crystal & space group & case & theory & result \\
\hline
Ge3Si3N8 & P-6 & +0.5% uniaxial strain along [0001] & PBEsol & energy relative to the unstrained cell 0.390 meV/atom; uniaxial stress, positive in tension 2.110 GPa \\
orthorhombic ordered AlP$_{0.75}$As$_{0.25}$ & #38 & ε$_{biax}$ = +1% in the (001) plane & PET-MAD-S 1.6 (machine-learned potential) & energy relative to the unstrained cell 1.529 meV/atom; mean in-plane stress, positive in tension 1.151 GPa \\
Al2B4N5P & Cm & +1.6% biaxial strain in the (001) plane, other dimensions held & rev-vdW-DF2 & energy relative to the unstrained cell 8.614 meV/atom; mean in-plane stress, positive in tension 7.305 GPa \\
orthorhombic GeSbSe & #52 & biaxially strained by +1.5% in the (001) plane, cell otherwise fixed & PBE+D3(BJ) & energy relative to the unstrained cell 3.113 meV/atom; mean in-plane stress, positive in tension 1.183 GPa \\
trigonal C$_2$SiTa & #156 & ε$_{biax}$ = +4.5% in the (0001) plane & MACE-MPA-0 (machine-learned potential) & energy relative to the unstrained cell 26.97 meV/atom; mean in-plane stress, positive in tension 7.073 GPa \\
InGaN2 & P-4m2 & +1% uniaxial strain along [110] & PBE & energy relative to the unstrained cell -0.220 meV/atom; uniaxial stress, positive in tension 1.153 GPa \\
tetragonal LaNbO$_8$Si$_2$ & #119 & ε$_{biax}$ = +2.25% in the (001) plane & PBE & energy relative to the unstrained cell 9.334 meV/atom; mean in-plane stress, positive in tension 5.451 GPa \\
orthorhombic ordered Hf$_{0.5}$Zr$_{0.5}$O$_2$ & #65 & +1% strain applied along the [100] axis & PBEsol & energy relative to the unstrained cell 1.368 meV/atom; uniaxial stress, positive in tension 3.804 GPa \\